First-principles data

r²SCAN predicts that tetragonal Ti4MoAu3 [No. 123] has an ε1 at 633 nm of 2.9 and an Im(ε) at 633 nm of 21.
r²SCAN gives orthorhombic Y3Ir2Si3 [No. 63] an ε1 at 633 nm of 4.9 and an Im(ε) at 633 nm of 15.